1. delta-titanium(II) hydride(110) [Fm-3m, no. 225], 13.9 Å thin film: DFT (LDA) mean density of states in a window of roughly ±0.2 eV centred on EF 0.544 states/eV per atom
2. PdCo3(100) [Imm2, no. 44], 5.1 Å thin film: DFT (LDA) mean density of states in a window of roughly ±0.2 eV centred on EF 1.316 states/eV per atom, spin polarization near the Fermi level -75.79 %, highest spin moment of any atom 1.913 Bohr magnetons
3. nickelous oxide(001) [Fm-3m, no. 225], 4.1 Å thin film: DFT-PBEsol (remark: not the ground state; doubtful) mean density of states in a window of roughly ±0.2 eV centred on EF 0.540 states/eV per atom, spin polarization near the Fermi level -30.46 %, highest spin moment of any atom 1.276 Bohr magnetons
4. molybdenum monophosphide(10-10) [P63/mmc, no. 194], 8.3 Å thin film: revPBE mean density of states in a window of roughly ±0.2 eV centred on EF 0.644 states/eV per atom
5. body-centered cubic molybdenum(110), 4.5 Å thin film: PW91 mean density of states in a window of roughly ±0.2 eV centred on EF 1.040 states/eV per atom
6. AgIn [P3m1], (11-20) surface, 8.2 Å film: DFT-PBE mean density of states in a window of roughly ±0.2 eV centred on EF 0.277 states/eV per atom
7. Zn2CaGe2(100) [P4/nmm, no. 129], 6.3 Å thin film: PBE+D3(BJ) mean density of states in a window of roughly ±0.2 eV centred on EF 0.418 states/eV per atom
8. Au2Ni3Sn2 [C2/m], (001) surface, 5.0 Å film: DFT-PBE mean density of states in a window of roughly ±0.2 eV centred on EF 0.654 states/eV per atom